Computed values

Q: What does HSE06 ΔSCF on r2SCAN+rVV10 geometries give for a surface Hf atom (bonded to 5 O, and to 2 F of the adsorbate; 1.2 Å below the adsorbate-free surface's top heavy atom) beside reacted WF6 (split into F5OW (with O from the slab, on Hf) and F (on Hf)) on bare monoclinic HfO2(001) (coverage 0.95 per nm²) (remark: its lab check passed, but had no case like this; the surface is metastable, as it has a lower form; other products may be lower; less sure for a transition metal in a compound)?
A: The Hf 4f7/2 binding energy shift relative to the substrate peak is 0.51 eV.